First-principles data

[r2SCAN] HfFe4As2 in P42/mnm: N(E_F) including spin-orbit coupling = 0.58 per eV per atom
[r2SCAN] YIrBN in P4/nmm: N(E_F) including spin-orbit coupling = 0.15 per eV per atom, atomization energy per atom with SOC = 6.65 eV atom⁻¹